First-principles data

Formula	Symmetry	Case	Method	Result
InAt	No. 63	-	r2SCAN+rVV10	hole eff. mass (c direction) 0.11 m₀; effective hole mass parallel to a 0.41 m₀; hole effective mass along the b axis 0.67 m₀
CdCsBrCl2	No. 123	-	r2SCAN+rVV10	energy above hull (E_hull) 12 meV per atom; cohesive energy Ec 2.97 eV atom⁻¹; mass density 4.39 g/cm3
BaRhF5	C2/c	-	DFT-r2SCAN	computed lowest direct bandgap 1.05 eV
Cs5SbSe4Cl2	No. 38	-	r2SCAN+rVV10	n(Cs 5p) per atom summed over filled states 6.0; centroid of the occupied Cs 5p PDOS (E_VBM = 0) -7.90 eV; n(Sb 5s) per atom summed over filled states 1.4; centroid of the occupied Sb 5s PDOS (E_VBM = 0) -9.92 eV; n(Sb 5p) per atom summed over filled states 2.6; n(Se 4p) per atom summed over filled states 4.9
SnFeLaSrO6	No. 7	-	r2SCAN+U	bulk modulus divided by modulus of rigidity 2.08; longitudinal sound velocity 6.54 km s⁻¹; transverse sound velocity 3.54 km s⁻¹; average elastic wave velocity vm 3.95 km s⁻¹; TD 503 K; minimum lattice thermal conductivity κ_min 1.4 W/(m K)
In2Au4K	No. 140	-	DFT-r2SCAN	bulk modulus K 72 GPa
Zn23Y6	No. 225	-	DFT-r2SCAN	lightness (L*) 81; CIELAB a* (+ red, − green) 0.00; yellowness (b*) 2; C* value in CIELAB color space 2
InSr2Ge	No. 38	-	DFT-r2SCAN	bulk modulus K 36 GPa
Ga3RuLa3Ge2	No. 189	-	DFT-r2SCAN	real part of the dielectric function at 633 nm 15; imaginary part of the dielectric function at 633 nm 23
Ga2AtBr	C2/m	-	r2SCAN+rVV10 shifted to the HSE06 gap	refractive index extrapolated to infinite wavelength 2.71; optical dielectric constant 7.37; refractive index at a wavelength of 589 nm 2.29; optical anisotropy Δn in the long-wavelength limit 0.922; double refraction for 589 nm light 0.360; absorption threshold for vertical transitions at α = 1 μm⁻¹ 1.17 eV
Rb2Po	No. 225	-	r2SCAN+rVV10	energy separation between the two highest valence bands 0.00 eV
Sn3Ti12Sb	No. 47	Mössbauer signal from 121Sb nuclei	DFT-r2SCAN	isomeric shift of Sb referred to InSb 2.86 mm/s; e²qQ for Sb -0.01 mm/s; main component Vzz of the EFG tensor at Sb 0.024 ×10²¹ V/m²; (Vxx − Vyy)/Vzz at the Sb site 0.57